## Cs4NaBiSe (space group R3m)
hybrid DFT (HSE06) results
net magnetic moment: 0.0 μB/atom

## barium tin tungsten oxide (Ba4SnW2O12) (space group R-3m)
PBEsol, of the electrons alone, at long wavelengths results
refractive index: 2.192
birefringence: 0.093

## intermetallic Hg4In7 (space group P4/mmm)
DFT (r2SCAN) results
net magnetic moment: 0.0 μB/atom

## gold iodide (AuI) (space group I41/amd)
r²SCAN+rVV10 results
formation energy: 0.0 eV/atom
measured: AuI (P42/ncm): formation enthalpy = 0.2 kcal/mol (298 K)

## TeOF2 (space group P21)
DFT (r2SCAN) results
density: 4.91 g/cm³
energy above competing phases: -10 meV/atom
cohesive energy: 3.54 eV/atom

## TlSn2Se2Cl (space group Pmn21)
hybrid DFT (HSE06) results
calculated band gap: 1.0 eV

## spinel CdIn2O4
hybrid DFT (HSE06) results
calculated least direct gap: 2.61 eV

## cesium rubidium aluminum fluoride (CsRb2AlF6) (space group P4/nmm)
DFT (r2SCAN) results
volume: 18 Å³/atom